Formula	Space group	Theory	Remark	Density of electronic states g(E) within roughly 0.2 eV on either side of the Fermi level [states/eV per atom]
Sr2Zn3Al5	P-4m2	HISS	doubtful	0.263